First-principles data

| Crystal | Space group | Case | Theory | Remark | Result |
|---|---|---|---|---|---|
| cubic dipotassium hexafluoromanganate | - | Cs at the K position (Cs_K), 1 in 8 | SOGGA11 | doubtful: it includes the strain energy of another functional's geometry | substitution energy 0.00 eV |
| GaIrSc (10-10) surface | P-62m | 12.1 Å film | r²SCAN | - | surface energy 1.73 J/m2 |
| AuGe3Pd3SnSr2 | Cm | - | GGA-PBEsol | - | volume 20.5 Å³/atom |
| Al2C3Nb2Ti3 | R-3m | neutral Nb vacancy (V_Nb), 40-atom cell, from the pure elements | GGA-PBEsol | - | formation energy 4.95 eV |
| KTlO2 | R-3m | - | DD-r2SCANH | - | calculated widest gap near the Fermi level 2.851 eV; calculated gap between filled and empty levels 2.851 eV |
| Hg3S2Se (11-20) surface | P3m1 | 6.3 Å film | GGA-PBEsol | - | ionization potential 5.44 eV |
| Zr5C4N | Immm | (010) surface, 4.6 Å film | SG4 | - | work function 2.71 eV |
| Al6As5Sb | R3 | neutral As vacancy (site 3 of 3), 48-atom cell, from the pure elements | GGA-PBEsol | - | formation energy 3.50 eV |
| HfCoAl2 | P4/mmm | neutral Co vacancy, 32-atom cell, from the pure elements | GGA-PBEsol | - | formation energy 0.93 eV |
| CaNi4O8 | R-3m | P at the O position (P_O) (site 1 of 2), 1 in 16 | r²SCAN | - | lattice constant a 5.694 Å; lattice constant c 16.56 Å; mean distance from the doped site to its 3 nearest neighbours 2.211 Å; change in volume per atom 0.471 % |
| HfSe8TaTi2 | C2/m | isolated sheet, 1 layer | SOGGA | - | density of states within about 0.2 eV of the Fermi level 0.429 states/eV per atom |
| AlAsGaSb (010) surface | Pmc21 | 21.6 Å film | PET-OMAD-S (machine-learned potential) | - | surface energy 0.47 J/m2 |